{"formula": "alpha-aluminum(III) oxide", "case": "aluminum-site palladium, charge 0, spin 1/2, about C1 symmetry, nucleus: O with 3 Al at 1.87 to 2.02 Å and 1 Pd at 2.01 Å, 2.01 Å from the atom with the most spin, mean of 3 alike", "xc": "hybrid DFT (HSE06)", "smallest-magnitude principal value of the ¹⁷O hyperfine tensor [MHz]": -12.4, "oxygen-17 hyperfine interaction tensor eigenvalue with the middle absolute value [MHz]": -12.5, "¹⁷O A-tensor eigenvalue of largest magnitude [MHz]": -26.4, "core correction A1c to the ¹⁷O Fermi-contact hyperfine coupling [MHz]": 2.95}
{"formula": "hafnium(IV) oxide", "sg": "Pca21", "case": "yttrium–tantalum defect pair (Y_Hf–Ta_Hf), charge -1, spin 1/2, about C1 symmetry, nucleus: O with 1 Ta at 2.05 Å and 2 Hf at 2.12 to 2.15 Å, 2.05 Å from the atom with the most spin", "xc": "hybrid DFT (HSE06)", "remark": "the electron may be partly the host's own", "smallest-magnitude principal value of the ¹⁷O hyperfine tensor [MHz]": -4.79, "oxygen-17 hyperfine interaction tensor eigenvalue with the middle absolute value [MHz]": 7.42, "¹⁷O A-tensor eigenvalue of largest magnitude [MHz]": 8.47, "core correction A1c to the ¹⁷O Fermi-contact hyperfine coupling [MHz]": 1.44}